| crystal | case | theory | remark | result |
|---|---|---|---|---|
| gas-phase reaction AlI2 → AlI + I | - | r2SCAN-D4//PBE0-D3(BJ) | not checked against measurements | bond dissociation enthalpy at 298 K 190.1 kJ mol⁻¹ |
| the gas-phase reaction Ni(MeCp)(allyl) → Ni(MeCp) + allyl | - | ωB97M-V//PBE0-D3(BJ) | not checked against measurements; unsure, as CCSD(T) disagrees | bond dissociation enthalpy at 298 K 288.9 kJ mol⁻¹; ΔrG (298 K, 1 bar) 230 kJ mol⁻¹; ΔrG (500 K, 1 bar) 190 kJ mol⁻¹; ΔrG (700 K, 1 bar) 150 kJ mol⁻¹ |
| gas-phase reaction TaCl4(NHtBu) → TaCl4 + NHtBu | - | r2SCAN-D4//PBE0-D3(BJ) | not checked against measurements | bond dissociation enthalpy at 298 K 314.7 kJ mol⁻¹ |
| the gas-phase reaction In(CF3)Cl2 → In(CF3)Cl + Cl | - | ωB97M-V//PBE0-D3(BJ) | not checked against measurements | bond dissociation enthalpy at 298 K 370.3 kJ mol⁻¹; ΔrG (298 K, 1 bar) 332 kJ mol⁻¹; ΔrG (500 K, 1 bar) 305 kJ mol⁻¹; ΔrG (700 K, 1 bar) 277 kJ mol⁻¹ |
| the gas-phase reaction SnH3(tBu) → SnH3 + tBu | - | ωB97M(2)//PBE0-D3(BJ) | - | bond dissociation enthalpy at 298 K 254.4 kJ mol⁻¹ |
| gas-phase reaction TeClI → TeCl + I | - | r2SCAN-D4//PBE0-D3(BJ) | spin-orbit coupling is treated only roughly | bond dissociation enthalpy at 298 K 157.0 kJ mol⁻¹ |
| gas-phase reaction Ir(Me-amd)(CO)2 → Ir(Me-amd)(CO) + CO | Me-amd: N,N'-dimethylacetamidinato | ωB97M-V//PBE0-D3(BJ) | not checked against measurements | bond dissociation enthalpy at 298 K 262.9 kJ mol⁻¹; ΔrG (298 K, 1 bar) 215 kJ mol⁻¹; ΔrG (500 K, 1 bar) 181 kJ mol⁻¹; ΔrG (700 K, 1 bar) 147 kJ mol⁻¹ |
| gas-phase reaction TaCl2(NH2)3 → TaCl2(NH2)2 + NH2 | - | PBE0-D3(BJ) | not checked against measurements | bond dissociation enthalpy at 298 K 343.3 kJ mol⁻¹; entropy change of the reaction at 298 K and 1 bar 179 J/(mol K) |
| gas-phase reaction GeMe3(OH) → GeMe3 + OH | - | ωB97M(2)//PBE0-D3(BJ) | not checked against measurements | bond dissociation enthalpy at 298 K 451.8 kJ mol⁻¹ |
| gas-phase reaction SiF2Cl2 → SiFCl2 + F | - | PBE0-D3(BJ) | - | bond dissociation enthalpy at 298 K 629.2 kJ mol⁻¹; entropy change of the reaction at 298 K and 1 bar 153 J/(mol K) |
| gas-phase reaction Ru(hfac)2 → Ru(hfac) + hfac | hfac: hexafluoroacetylacetonato | r2SCAN-D4//PBE0-D3(BJ) | not checked against measurements; a ground state's spin is unsure | bond dissociation enthalpy at 298 K 465.4 kJ mol⁻¹ |
| gas-phase reaction W(NH2)6 → W(NH2)5 + NH2 | - | r2SCAN-D4//PBE0-D3(BJ) | not checked against measurements | bond dissociation enthalpy at 298 K 226.2 kJ mol⁻¹ |
| gas-phase reaction Ti(OH)3 → Ti(OH)2 + OH | - | CCSD(T)//PBE0-D3(BJ) | not checked against measurements | bond dissociation enthalpy at 298 K 503.2 kJ mol⁻¹ |
| gas-phase reaction InMe3(OH2) → InMe3 + H2O | - | PBE0-D3(BJ) | this method missed its lab check | bond dissociation enthalpy at 298 K 34.6 kJ mol⁻¹; entropy change of the reaction at 298 K and 1 bar 119 J/(mol K) |
| gas-phase reaction In(NEtMe)3 → In(NEtMe)2 + NEtMe | - | r2SCAN-D4//PBE0-D3(BJ) | not checked against measurements | bond dissociation enthalpy at 298 K 184.5 kJ mol⁻¹ |
| the gas-phase reaction Si(NHtBu)4 → Si(NHtBu)3 + NHtBu | - | ωB97M-V//PBE0-D3(BJ) | not checked against measurements | bond dissociation enthalpy at 298 K 441.8 kJ mol⁻¹; ΔrG (298 K, 1 bar) 378 kJ mol⁻¹; ΔrG (500 K, 1 bar) 333 kJ mol⁻¹; ΔrG (700 K, 1 bar) 288 kJ mol⁻¹ |
| gas-phase reaction V(NtBu)(OEt)3 → V(NtBu)(OEt)2 + OEt | - | PBE0-D3(BJ) | not checked against measurements | bond dissociation enthalpy at 298 K 334.4 kJ mol⁻¹; entropy change of the reaction at 298 K and 1 bar 231 J/(mol K) |
| gas-phase reaction GeCl4(thf) → GeCl4 + THF | thf: tetrahydrofuran | PBE0-D3(BJ) | not checked against measurements; a ligand is only loosely held | bond dissociation enthalpy at 298 K 14.8 kJ mol⁻¹; entropy change of the reaction at 298 K and 1 bar 136 J/(mol K) |
| gas-phase reaction Mo(NH2)4 → Mo(NH2)3 + NH2 | - | r2SCAN-D4//PBE0-D3(BJ) | not checked against measurements | bond dissociation enthalpy at 298 K 278.6 kJ mol⁻¹ |
| gas-phase reaction GaF3 → GaF2 + F | - | ωB97M(2)//PBE0-D3(BJ) | not checked against measurements | bond dissociation enthalpy at 298 K 497.8 kJ mol⁻¹ |
| the gas-phase reaction BH3(OH2) → BH3 + H2O | - | CCSD(T)//PBE0-D3(BJ) | - | bond dissociation enthalpy at 298 K 46.4 kJ mol⁻¹ |
| gas-phase reaction BF(OH)2 → BF(OH) + OH | - | CCSD(T)//PBE0-D3(BJ) | not checked against measurements | bond dissociation enthalpy at 298 K 618.5 kJ mol⁻¹ |
| gas-phase reaction InCl2(OSiH3) → InCl(OSiH3) + Cl | - | ωB97M(2)//PBE0-D3(BJ) | not checked against measurements | bond dissociation enthalpy at 298 K 361.1 kJ mol⁻¹ |
| gas-phase reaction SnH3Me → SnH2Me + H | - | ωB97M-V//PBE0-D3(BJ) | - | bond dissociation enthalpy at 298 K 318.3 kJ mol⁻¹; ΔrG (298 K, 1 bar) 281 kJ mol⁻¹; ΔrG (500 K, 1 bar) 255 kJ mol⁻¹; ΔrG (700 K, 1 bar) 228 kJ mol⁻¹ |
| gas-phase reaction MgCl(OMe) → MgCl + OMe | - | CCSD(T)//PBE0-D3(BJ) | not checked against measurements | bond dissociation enthalpy at 298 K 398.2 kJ mol⁻¹ |
| the gas-phase reaction Sb(vinyl)Cl2 → SbCl2 + vinyl | - | r2SCAN-D4//PBE0-D3(BJ) | not checked against measurements | bond dissociation enthalpy at 298 K 253.2 kJ mol⁻¹ |
| gas-phase reaction TeH(OH) → TeH + OH | - | r2SCAN-D4//PBE0-D3(BJ) | not checked against measurements; spin-orbit coupling is treated only roughly | bond dissociation enthalpy at 298 K 241.4 kJ mol⁻¹ |
| gas-phase reaction Rh(Me-amd)(C2H4)2 → Rh(Me-amd)(C2H4) + C2H4 | Me-amd: N,N'-dimethylacetamidinato | ωB97M(2)//PBE0-D3(BJ) | not checked against measurements | bond dissociation enthalpy at 298 K 173.6 kJ mol⁻¹ |
| the gas-phase reaction Hf(SiMe3)(OMe)3 → Hf(OMe)3 + SiMe3 | - | ωB97M-V//PBE0-D3(BJ) | not checked against measurements | bond dissociation enthalpy at 298 K 270.6 kJ mol⁻¹; ΔrG (298 K, 1 bar) 211 kJ mol⁻¹; ΔrG (500 K, 1 bar) 167 kJ mol⁻¹; ΔrG (700 K, 1 bar) 124 kJ mol⁻¹ |
| gas-phase reaction GaMe2(CH2tBu) → GaMe2 + CH2tBu | - | ωB97M(2)//PBE0-D3(BJ) | not checked against measurements | bond dissociation enthalpy at 298 K 310.6 kJ mol⁻¹ |
| gas-phase reaction YCp2(OSiMe3) → YCp2 + OSiMe3 | - | ωB97M-V//PBE0-D3(BJ) | not checked against measurements | bond dissociation enthalpy at 298 K 563.2 kJ mol⁻¹; ΔrG (298 K, 1 bar) 510 kJ mol⁻¹; ΔrG (500 K, 1 bar) 470 kJ mol⁻¹; ΔrG (700 K, 1 bar) 430 kJ mol⁻¹ |
| gas-phase reaction Pt(CO)3(NH3) → Pt(CO)3 + NH3 | - | PBE0-D3(BJ) | not checked against measurements | bond dissociation enthalpy at 298 K 19.3 kJ mol⁻¹; entropy change of the reaction at 298 K and 1 bar 125 J/(mol K) |